Relaxed structures from a DFT study of interstitial Ca at the perfect screw dislocation in Si (Fd-3m)

They can include metastable forms and reference structures, such as a clean host or a free molecule. Learned potentials proposed many of the starting structures, and made any amorphous part.

The defect in the dipole's cell (CaSi576, charge +1, net moment 1 μB), relaxed in r2SCAN:
577
Lattice="20.3435 -18.8596 1.9249 19.8426 18.8596 -1.9245 0 0 15.3992" pbc="T T T"
Si 28.889 9.827 -0.948
Si 13.287 8.958 -0.695
Si 26.653 9.089 -0.729
Si 13.28 6.603 -0.629
Si 15.505 9.768 -0.553
Si 24.41 13.019 -0.573
Si 17.762 5.874 -0.462
Si 24.432 5.932 -0.528
Si 19.979 6.685 -0.45
Si 19.973 9.041 -0.492
Si 22.192 9.85 -0.533
Si 15.506 12.126 -0.52
Si 22.189 12.208 -0.482
Si 17.723 12.932 -0.443
Si 17.789 3.521 -0.323
Si 17.704 15.286 -0.31
Si 19.913 16.106 -0.288
Si 13.571 -0.454 0.047
Si 32.45 0.315 -0.008
Si 15.736 0.36 -0.033
Si 39.062 0.386 0.01
Si 19.851 18.457 -0.041
Si 5.596 0.443 0.082
Si 24.651 -3.5 0.392
Si 13.506 -2.811 0.359
Si 5.485 2.786 0.359
Si 34.532 3.476 0.412
Si 26.874 -2.69 0.534
Si 28.799 0.563 0.475
Si 11.32 -3.698 0.645
Si 32.316 2.652 0.569
Si 7.718 3.506 0.608
Si 11.308 -6.016 0.721
Si 7.711 5.88 0.702
Si 29.152 -6.678 0.837
Si 30.008 6.702 0.876
Si 30.019 9.057 0.935
Si 9.055 -6.675 1.048
Si 9.926 6.644 1.048
Si 9.928 9.007 0.967
Si 31.38 -5.944 1.193
Si 27.748 6.057 1.196
Si 12.168 9.736 1.194
Si 25.538 9.867 1.242
Si 31.372 -3.582 1.278
Si 12.204 2.674 1.348
Si 14.413 5.833 1.339
Si 25.542 12.229 1.303
Si 6.763 -2.66 1.38
Si 27.678 3.748 1.365
Si 16.632 6.642 1.438
Si 23.316 6.716 1.407
Si 16.628 8.998 1.388
Si 23.315 9.073 1.375
Si 18.847 9.805 1.432
Si 14.388 12.901 1.397
Si 4.544 -3.48 1.502
Si 33.591 -2.808 1.537
Si 14.426 3.478 1.488
Si 21.099 5.906 1.482
Si 18.842 12.16 1.475
Si 21.057 12.97 1.467
Si 10.287 -0.548 1.603
Si 18.91 2.735 1.636
Si 25.523 2.792 1.552
Si 21.118 3.55 1.614
Si 21.031 15.324 1.607
Si 25.497 0.431 1.843
Si 33.566 -0.461 1.886
Si 16.782 -0.433 1.949
Si 23.331 -0.383 1.917
Si 2.197 0.418 1.908
Si 12.407 0.352 1.882
Si 18.988 0.384 1.895
Si 35.762 0.359 1.946
Si 6.677 -0.337 2.028
Si 19.159 -16.122 2.186
Si 21.369 -15.304 2.204
Si 21.279 -3.541 2.205
Si 16.835 -2.784 2.182
Si 21.348 -12.95 2.334
Si 19.091 -6.7 2.337
Si 21.31 -5.894 2.346
Si 14.622 -3.586 2.289
Si 23.489 -2.725 2.25
Si 35.672 2.705 2.281
Si 4.361 3.575 2.285
Si 16.887 -12.216 2.38
Si 23.567 -12.148 2.408
Si 16.878 -9.858 2.427
Si 23.567 -9.79 2.439
Si 19.1 -9.056 2.382
Si 14.635 -5.94 2.421
Si 14.664 -13.02 2.478
Si 25.794 -6.628 2.509
Si 10.155 -2.77 2.513
Si 12.417 -9.08 2.63
Si 25.787 -8.984 2.574
Si 12.419 -6.732 2.634
Si 28.045 -3.493 2.573
Si 31.15 3.509 2.593
Si 28.031 -5.864 2.695
Si 8.813 2.865 2.654
Si 31.154 5.871 2.716
Si 8.711 0.561 2.932
Si 28.755 0.617 2.939
Si 28.888 9.85 2.913
Si 7.934 -5.858 3.04
Si 11.061 5.84 3.04
Si 32.523 -6.778 3.112
Si 28.902 2.919 3.15
Si 7.947 -3.49 3.157
Si 30.255 -2.772 3.194
Si 11.062 3.476 3.181
Si 13.29 6.611 3.226
Si 26.636 6.767 3.17
Si 13.291 8.965 3.157
Si 26.651 9.114 3.153
Si 24.426 5.947 3.333
Si 15.509 9.77 3.298
Si 22.188 9.844 3.315
Si 15.508 12.127 3.33
Si 24.406 13.008 3.268
Si 17.755 5.867 3.387
Si 19.973 6.679 3.397
Si 19.969 9.035 3.356
Si 22.186 12.2 3.366
Si 17.724 12.934 3.409
Si 34.72 -3.602 3.45
Si 3.396 -2.714 3.485
Si 15.563 2.695 3.472
Si 17.777 3.511 3.524
Si 24.424 3.591 3.469
Si 17.702 15.289 3.542
Si 36.932 -2.79 3.558
Si 22.222 2.771 3.565
Si 19.911 16.107 3.567
Si 26.73 -0.337 3.744
Si 3.243 -0.375 3.823
Si 36.911 -0.438 3.813
Si 15.609 0.354 3.827
Si 22.271 0.42 3.821
Si 19.851 18.456 3.841
Si 13.383 -0.459 3.93
Si 20.088 -0.404 3.851
Si 5.408 0.437 3.899
Si 32.512 0.364 3.877
Si 39.106 0.385 3.852
Si 22.494 -16.093 4.103
Si 18.041 -15.34 4.147
Si 17.95 -3.57 4.123
Si 20.16 -2.755 4.099
Si 30.394 -0.552 4.127
Si 24.634 -3.489 4.236
Si 13.494 -2.802 4.208
Si 5.472 2.794 4.21
Si 18.013 -12.984 4.283
Si 24.687 -12.932 4.335
Si 20.232 -12.177 4.27
Si 20.223 -9.821 4.309
Si 22.446 -9.018 4.349
Si 15.758 -6.723 4.333
Si 22.439 -6.659 4.296
Si 17.976 -5.924 4.256
Si 34.529 3.494 4.262
Si 13.544 -12.23 4.446
Si 15.761 -9.079 4.368
Si 24.662 -5.852 4.389
Si 26.854 -2.67 4.351
Si 32.309 2.687 4.408
Si 26.911 -12.154 4.504
Si 13.542 -9.878 4.508
Si 26.912 -9.799 4.515
Si 11.261 -3.519 4.46
Si 7.658 3.682 4.494
Si 11.268 -5.892 4.559
Si 7.669 5.999 4.566
Si 29.151 -6.694 4.682
Si 30.013 6.675 4.702
Si 29.142 -9.052 4.759
Si 9.932 9.012 4.814
Si 30.019 9.035 4.774
Si 9.05 -6.65 4.909
Si 9.923 6.657 4.891
Si 31.404 -6.032 5.005
Si 27.783 5.946 5.041
Si 12.17 9.739 5.049
Si 31.413 -3.707 5.063
Si 27.769 3.59 5.133
Si 25.521 9.895 5.099
Si 6.773 -2.692 5.202
Si 12.214 2.646 5.227
Si 14.412 5.823 5.195
Si 16.629 8.995 5.239
Si 23.307 9.078 5.229
Si 25.527 12.245 5.162
Si 14.388 12.902 5.248
Si 4.551 -3.496 5.341
Si 14.435 3.462 5.347
Si 21.09 5.911 5.334
Si 16.632 6.636 5.291
Si 23.304 6.722 5.261
Si 18.849 9.804 5.283
Si 18.846 12.16 5.325
Si 21.064 12.973 5.317
Si 33.597 -2.817 5.375
Si 25.558 2.798 5.384
Si 8.692 0.531 5.453
Si 18.897 2.736 5.485
Si 21.103 3.557 5.466
Si 21.041 15.329 5.455
Si 33.666 -0.459 5.709
Si 6.572 -0.369 5.735
Si 18.966 0.385 5.729
Si 25.622 0.448 5.654
Si 16.778 -0.436 5.757
Si 23.417 -0.373 5.754
Si 2.208 0.416 5.813
Si 35.833 0.358 5.779
Si 12.304 0.322 5.877
Si 19.171 -16.125 6.033
Si 16.827 -2.785 6.025
Si 21.38 -15.313 6.052
Si 14.617 -3.592 6.135
Si 21.282 -3.533 6.057
Si 23.494 -2.717 6.103
Si 35.68 2.699 6.116
Si 4.359 3.572 6.142
Si 21.355 -12.958 6.183
Si 16.887 -12.208 6.231
Si 19.102 -9.05 6.234
Si 19.093 -6.695 6.191
Si 21.312 -5.889 6.197
Si 14.666 -13.009 6.333
Si 23.574 -12.157 6.258
Si 16.88 -9.852 6.279
Si 23.566 -9.801 6.287
Si 14.635 -5.945 6.262
Si 25.793 -9.023 6.417
Si 12.41 -6.723 6.435
Si 25.785 -6.661 6.35
Si 28.004 -3.519 6.384
Si 8.822 2.753 6.361
Si 31.124 3.497 6.439
Si 12.409 -9.079 6.45
Si 28.011 -5.884 6.534
Si 10.166 -2.879 6.507
Si 30.365 -0.595 6.63
Si 31.137 5.865 6.56
Si 10.269 -0.575 6.783
Si 28.888 9.829 6.752
Si 7.916 -5.851 6.901
Si 30.25 -2.906 6.901
Si 11.043 5.841 6.884
Si 32.525 -6.778 6.967
Si 7.917 -3.488 7.038
Si 28.895 2.809 7.021
Si 11.03 3.474 7.004
Si 26.635 6.76 6.968
Si 13.287 8.957 7.007
Si 26.649 9.103 6.977
Si 13.281 6.603 7.073
Si 15.505 9.767 7.148
Si 24.409 13.02 7.133
Si 17.762 5.875 7.242
Si 24.428 5.942 7.173
Si 19.972 9.041 7.211
Si 22.191 9.851 7.171
Si 15.506 12.125 7.179
Si 22.188 12.208 7.222
Si 34.717 -3.6 7.296
Si 3.414 -2.716 7.329
Si 15.581 2.701 7.335
Si 24.428 3.587 7.296
Si 19.978 6.685 7.254
Si 17.723 12.931 7.258
Si 36.926 -2.791 7.41
Si 22.223 2.77 7.403
Si 17.788 3.521 7.383
Si 17.702 15.286 7.39
Si 19.911 16.105 7.413
Si 32.383 0.316 7.573
Si 22.274 0.417 7.64
Si 13.572 -0.452 7.75
Si 3.376 -0.374 7.687
Si 20.073 -0.404 7.688
Si 26.613 -0.386 7.664
Si 36.887 -0.442 7.683
Si 15.738 0.361 7.673
Si 39.071 0.385 7.713
Si 19.848 18.456 7.664
Si 5.599 0.442 7.785
Si 28.716 0.573 7.799
Si 20.156 -2.754 7.948
Si 22.491 -16.091 7.966
Si 18.045 -15.338 7.991
Si 17.945 -3.565 7.972
Si 18.015 -12.985 8.128
Si 20.233 -12.18 8.115
Si 22.435 -6.668 8.145
Si 17.969 -5.92 8.106
Si 24.63 -3.513 8.081
Si 13.507 -2.81 8.06
Si 5.486 2.786 8.06
Si 34.523 3.471 8.093
Si 24.689 -12.933 8.195
Si 20.223 -9.825 8.156
Si 15.755 -9.078 8.218
Si 22.444 -9.024 8.196
Si 15.749 -6.722 8.185
Si 24.658 -5.872 8.233
Si 26.848 -2.709 8.204
Si 32.304 2.643 8.21
Si 13.527 -12.221 8.293
Si 11.321 -3.697 8.346
Si 7.718 3.506 8.308
Si 26.904 -12.138 8.403
Si 13.526 -9.858 8.353
Si 26.907 -9.79 8.392
Si 11.309 -6.015 8.422
Si 7.711 5.88 8.402
Si 29.146 -6.696 8.523
Si 30.014 6.683 8.55
Si 29.144 -9.054 8.61
Si 30.021 9.042 8.627
Si 9.056 -6.673 8.75
Si 9.926 6.646 8.748
Si 9.927 9.009 8.667
Si 31.385 -5.991 8.839
Si 31.399 -3.649 8.872
Si 27.707 3.711 8.886
Si 27.759 6.031 8.87
Si 12.163 9.749 8.891
Si 25.539 9.868 8.948
Si 12.204 2.676 9.049
Si 14.41 5.839 9.045
Si 25.543 12.229 9.008
Si 6.764 -2.659 9.082
Si 16.631 6.643 9.14
Si 23.317 6.717 9.11
Si 16.626 9 9.09
Si 23.315 9.074 9.079
Si 18.845 9.806 9.135
Si 14.381 12.906 9.093
Si 4.544 -3.479 9.206
Si 33.584 -2.819 9.221
Si 25.543 2.799 9.22
Si 14.425 3.482 9.192
Si 21.101 5.907 9.186
Si 18.839 12.161 9.178
Si 21.055 12.971 9.169
Si 10.287 -0.547 9.304
Si 18.914 2.735 9.341
Si 21.124 3.551 9.32
Si 21.029 15.324 9.309
Si 33.493 -0.465 9.5
Si 25.503 0.442 9.526
Si 23.339 -0.382 9.615
Si 35.716 0.348 9.609
Si 2.196 0.417 9.612
Si 12.407 0.354 9.583
Si 18.989 0.385 9.609
Si 16.783 -0.433 9.657
Si 6.678 -0.336 9.731
Si 19.159 -16.124 9.885
Si 21.369 -15.307 9.906
Si 21.282 -3.54 9.906
Si 16.835 -2.785 9.886
Si 23.495 -2.725 9.949
Si 21.346 -12.953 10.035
Si 19.091 -6.701 10.037
Si 21.311 -5.895 10.046
Si 14.622 -3.588 9.991
Si 35.657 2.693 9.961
Si 4.361 3.574 9.986
Si 16.882 -12.219 10.076
Si 23.564 -12.154 10.108
Si 16.876 -9.861 10.126
Si 23.562 -9.798 10.138
Si 19.099 -9.057 10.081
Si 14.635 -5.942 10.121
Si 14.658 -13.024 10.167
Si 25.781 -6.649 10.204
Si 28.002 -3.543 10.235
Si 10.156 -2.769 10.213
Si 28.806 0.504 10.229
Si 31.15 3.495 10.248
Si 12.415 -9.085 10.327
Si 25.781 -9 10.273
Si 12.419 -6.736 10.333
Si 28.016 -5.9 10.386
Si 8.813 2.867 10.355
Si 31.151 5.862 10.401
Si 8.712 0.562 10.634
Si 28.893 9.84 10.605
Si 7.934 -5.858 10.741
Si 28.878 2.868 10.682
Si 11.059 5.845 10.742
Si 32.513 -6.761 10.805
Si 30.258 -2.985 10.773
Si 26.661 9.091 10.849
Si 7.947 -3.49 10.858
Si 11.061 3.48 10.882
Si 13.285 6.626 10.929
Si 26.652 6.734 10.854
Si 13.281 8.986 10.863
Si 24.435 5.939 11.031
Si 15.504 9.777 10.998
Si 22.189 9.844 11.017
Si 15.499 12.134 11.03
Si 24.406 13.008 10.97
Si 34.71 -3.597 11.146
Si 17.755 5.868 11.088
Si 19.974 6.679 11.099
Si 19.969 9.035 11.057
Si 22.186 12.2 11.067
Si 17.717 12.939 11.109
Si 3.393 -2.713 11.187
Si 15.564 2.695 11.173
Si 17.779 3.512 11.226
Si 24.454 3.584 11.156
Si 17.694 15.295 11.242
Si 36.922 -2.789 11.254
Si 30.441 -0.78 11.299
Si 22.246 2.767 11.264
Si 19.904 16.109 11.266
Si 26.82 -0.35 11.369
Si 3.242 -0.375 11.525
Si 36.867 -0.437 11.498
Si 32.493 0.325 11.547
Si 15.607 0.354 11.529
Si 22.305 0.417 11.533
Si 39.075 0.383 11.545
Si 19.835 18.458 11.534
Si 13.382 -0.459 11.631
Si 20.111 -0.403 11.56
Si 5.407 0.438 11.601
Si 22.494 -16.093 11.805
Si 18.031 -15.346 11.844
Si 17.957 -3.57 11.825
Si 20.169 -2.755 11.802
Si 24.657 -3.487 11.93
Si 13.493 -2.803 11.909
Si 5.473 2.796 11.911
Si 18.006 -12.989 11.98
Si 24.687 -12.932 12.036
Si 20.227 -12.18 11.969
Si 20.222 -9.822 12.009
Si 22.446 -9.018 12.049
Si 15.758 -6.725 12.033
Si 22.444 -6.657 11.995
Si 17.977 -5.925 11.956
Si 26.887 -2.672 12.041
Si 34.542 3.484 11.961
Si 13.541 -12.238 12.138
Si 15.76 -9.082 12.067
Si 24.67 -5.852 12.088
Si 32.313 2.697 12.084
Si 26.911 -12.153 12.205
Si 13.54 -9.884 12.205
Si 26.911 -9.799 12.216
Si 11.26 -3.522 12.16
Si 7.658 3.684 12.195
Si 11.268 -5.895 12.257
Si 7.67 6.002 12.268
Si 29.148 -6.691 12.386
Si 30.025 6.672 12.392
Si 29.142 -9.05 12.462
Si 9.931 9.021 12.518
Si 30.021 9.034 12.471
Si 9.052 -6.657 12.606
Si 9.923 6.663 12.593
Si 31.399 -6.018 12.713
Si 27.807 5.927 12.733
Si 31.405 -3.69 12.774
Si 27.78 3.563 12.849
Si 12.162 9.767 12.761
Si 25.527 9.883 12.792
Si 6.772 -2.692 12.901
Ca 29.73 1.281 12.883
Si 12.213 2.646 12.926
Si 14.41 5.826 12.891
Si 16.627 8.997 12.937
Si 23.311 9.073 12.927
Si 25.53 12.236 12.858
Si 4.55 -3.496 13.042
Si 14.433 3.465 13.044
Si 21.095 5.908 13.032
Si 16.63 6.639 12.989
Si 23.31 6.716 12.959
Si 18.848 9.806 12.981
Si 18.843 12.163 13.023
Si 14.383 12.91 12.951
Si 21.062 12.975 13.015
Si 33.591 -2.817 13.078
Si 25.57 2.786 13.088
Si 8.691 0.532 13.153
Si 18.907 2.735 13.182
Si 21.117 3.553 13.162
Si 21.039 15.331 13.153
Si 25.742 0.441 13.346
Si 33.615 -0.463 13.43
Si 6.572 -0.369 13.434
Si 18.973 0.384 13.428
Si 16.783 -0.437 13.455
Si 23.497 -0.374 13.453
Si 35.796 0.349 13.478
Si 2.197 0.417 13.508
Si 12.301 0.322 13.576
Si 19.162 -16.127 13.731
Si 16.829 -2.786 13.724
Si 21.374 -15.314 13.751
Si 14.618 -3.593 13.834
Si 21.3 -3.529 13.757
Si 23.522 -2.717 13.804
Si 35.671 2.69 13.827
Si 4.357 3.574 13.841
Si 21.352 -12.959 13.882
Si 16.883 -12.214 13.93
Si 19.102 -9.051 13.934
Si 19.098 -6.693 13.89
Si 21.319 -5.886 13.898
Si 14.656 -13.013 14.031
Si 23.572 -12.156 13.958
Si 16.878 -9.854 13.978
Si 23.567 -9.8 13.988
Si 14.635 -5.946 13.961
Si 12.412 -9.081 14.149
Si 25.794 -9.019 14.119
Si 12.411 -6.725 14.134
Si 25.79 -6.657 14.054
Si 28.007 -3.507 14.1
Si 8.822 2.753 14.061
Si 28.015 -5.875 14.241
Si 10.165 -2.88 14.206
Si 31.144 3.568 14.225
Si 31.139 5.92 14.28
Si 10.267 -0.576 14.482
Si 7.917 -5.855 14.598
Si 11.043 5.841 14.583
Si 32.508 -6.739 14.696
Si 7.917 -3.491 14.735
Si 30.252 -2.937 14.654
Si 11.03 3.474 14.703
Si 26.644 6.74 14.666
Si 30.435 -0.657 14.793
Si 28.869 2.895 14.932
Si 34.711 -3.595 15.005
Si 3.413 -2.715 15.027
Si 15.581 2.699 15.028
Si 24.44 3.577 15.005
Si 36.921 -2.787 15.114
Si 22.231 2.766 15.103
Si 22.302 0.413 15.325
Si 3.372 -0.373 15.382
Si 20.091 -0.404 15.377
Si 26.703 -0.359 15.422
Si 36.873 -0.438 15.385
Si 20.162 -2.753 15.644
Si 22.488 -16.09 15.664
Si 18.038 -15.342 15.69
Si 17.949 -3.563 15.669
Si 18.012 -12.987 15.829
Si 20.231 -12.18 15.814
Si 22.442 -6.662 15.846
Si 17.972 -5.918 15.804
Si 24.69 -12.93 15.894
Si 20.225 -9.824 15.856
Si 15.759 -9.074 15.919
Si 22.447 -9.019 15.896
Si 15.752 -6.718 15.884
Si 24.666 -5.86 15.937
Si 13.54 -12.211 16.002
Si 26.905 -12.132 16.103
Si 13.531 -9.849 16.055
Si 26.91 -9.782 16.094
Si 29.146 -9.041 16.314
